formula, case, functional, remark, result
reaction of AlH(CH3)2 with PH3 to form AlH(CH3)(PH2) and CH4 in the gas phase, -, CCSD(T)//ωB97X-D3(BJ), -, ΔrH(298 K) -50.1 kJ mol⁻¹
gas-phase silylation Hf(N(CH3)2)3Cp + SiH4 → Hf(N(CH3)2)2(SiH3)Cp + HN(CH3)2, -, ωB97M-V//ωB97X-D3(BJ), not checked against measurements, ΔrH(298 K) 75.7 kJ mol⁻¹; reaction Gibbs energy ΔrG at 100 °C and 1 bar 63.1 kJ mol⁻¹; reaction Gibbs energy ΔrG at 200 °C and 1 bar 59.6 kJ mol⁻¹; reaction Gibbs energy ΔrG at 300 °C and 1 bar 56.1 kJ mol⁻¹; reaction Gibbs energy ΔrG at 400 °C and 1 bar 52.6 kJ mol⁻¹
reaction of Ti(CH3)Cl3 with SiH2Cl2 to form Ti(SiHCl2)(CH3)Cl2 and HCl in the gas phase, -, PW6B95-D3(BJ)//ωB97X-D3(BJ), not checked against measurements, ΔrH(298 K) 176.7 kJ mol⁻¹
bimolecular gas-phase abstraction step GeH3 + MoOCl4 → GeH3Cl + MoOCl3, -, PW6B95-D3(BJ)//ωB97X-D3(BJ), the same calculation in ωB97M-V missed its lab check on transition metals' reaction enthalpies, ΔrH(298 K) -209.5 kJ mol⁻¹
the gas-phase protolysis MoCl5 + PH3 → Mo(PH2)Cl4 + HCl, -, r²SCAN-D4//ωB97X-D3(BJ), the same calculation in ωB97M-V missed its lab check on transition metals' reaction enthalpies, ΔrH(298 K) 20.0 kJ mol⁻¹
reaction of MoO(NH2)3Cl with NH3 to form MoO(NH2)4 and HCl in the gas phase, -, PBE0-D3(BJ)//ωB97X-D3(BJ), the same calculation in ωB97M-V missed its lab check on transition metals' reaction enthalpies, ΔrH(298 K) 99.2 kJ mol⁻¹
gas-phase ligand exchange MoCp2Cl2 + Si2H6 → MoHCp2Cl + SiH3SiH2Cl, -, ωB97M-V//ωB97X-D3(BJ), not checked against measurements, ΔrH(298 K) -38.6 kJ mol⁻¹; reaction Gibbs energy ΔrG at 100 °C and 1 bar -40.8 kJ mol⁻¹; reaction Gibbs energy ΔrG at 200 °C and 1 bar -41.2 kJ mol⁻¹; reaction Gibbs energy ΔrG at 300 °C and 1 bar -41.4 kJ mol⁻¹; reaction Gibbs energy ΔrG at 400 °C and 1 bar -41.7 kJ mol⁻¹
gas-phase oxidative insertion of Rh(Me-amd)(CO) into PH3 to form RhH(Me-amd)(PH2)(CO), "Me-amd: N,N'-dimethylacetamidinate", PBE0-D3(BJ)//ωB97X-D3(BJ), the same calculation in ωB97M-V missed its lab check on transition metals' reaction enthalpies; the bond is only partly broken in the product, ΔrH(298 K) -136.8 kJ mol⁻¹
insertion reaction TaBr5 + SiHCl → Ta(SiHBrCl)Br4 in the gas phase, -, r²SCAN-D4//ωB97X-D3(BJ), the same calculation in ωB97M-V missed its lab check on transition metals' reaction enthalpies; the bond is only partly broken in the product, ΔrH(298 K) -183.7 kJ mol⁻¹
reaction of BBrF2 with HF to form BF3 and HBr in the gas phase, -, PW6B95-D3(BJ)//ωB97X-D3(BJ), -, ΔrH(298 K) -80.4 kJ mol⁻¹
vapor-phase conversion of VCl4 and AlH(CH3)2 into VHCl3 and Al(CH3)2Cl by exchange of ligands, -, PBE0-D3(BJ)//ωB97X-D3(BJ), not checked against measurements, ΔrH(298 K) -37.4 kJ mol⁻¹
gas-phase abstraction Ru(EtCp)(dmpd) + F → Ru(cyclo[C(CH2CH2)CHCHCHCH])(dmpd) + HF, "dmpd: 2,4-dimethylpentadienyl", PW6B95-D3(BJ)//ωB97X-D3(BJ), the same calculation in ωB97M-V missed its lab check on transition metals' reaction enthalpies, ΔrH(298 K) -92.6 kJ mol⁻¹
isolated-molecule (gas-phase) reaction Al(CH3CH(CH3)O)(CH3)2 + HBr → Al(CH3CH(CH3)O)(CH3)Br + CH4, -, ωB97M-V//ωB97X-D3(BJ), -, ΔrH(298 K) -166.7 kJ mol⁻¹; reaction Gibbs energy ΔrG at 100 °C and 1 bar -158.8 kJ mol⁻¹; reaction Gibbs energy ΔrG at 200 °C and 1 bar -156.6 kJ mol⁻¹; reaction Gibbs energy ΔrG at 300 °C and 1 bar -154.2 kJ mol⁻¹; reaction Gibbs energy ΔrG at 400 °C and 1 bar -151.7 kJ mol⁻¹
"gas-phase reaction of the N,N'-dimethylacetamidinate complex Ir(Me-amd)(CO)2 with HI to form IrI(CO)2 and N,N'-dimethylacetamidine", "HMe-amd: N,N'-dimethylacetamidine, Me-amd: N,N'-dimethylacetamidinate", ωB97M-V//ωB97X-D3(BJ), this method missed its lab check on transition metals' reaction enthalpies, ΔrH(298 K) 47.7 kJ mol⁻¹; reaction Gibbs energy ΔrG at 100 °C and 1 bar 29.8 kJ mol⁻¹; reaction Gibbs energy ΔrG at 200 °C and 1 bar 24.0 kJ mol⁻¹; reaction Gibbs energy ΔrG at 300 °C and 1 bar 18.2 kJ mol⁻¹; reaction Gibbs energy ΔrG at 400 °C and 1 bar 12.3 kJ mol⁻¹
vapor-phase conversion of W(CH3)F5 and Al(CH3)3 into W(CH3)2F4 and Al(CH3)2F by exchange of ligands, -, r²SCAN-D4//ωB97X-D3(BJ), not checked against measurements, ΔrH(298 K) -70.0 kJ mol⁻¹
the gas-phase oxidative addition RuH2(PF3)3 + HI → RuH3I(PF3)3, -, PBE0-D3(BJ)//ωB97X-D3(BJ), "the same calculation in ωB97M-V missed its lab check on transition metals' reaction enthalpies; a species has a lower, rearranged form", ΔrH(298 K) -100.7 kJ mol⁻¹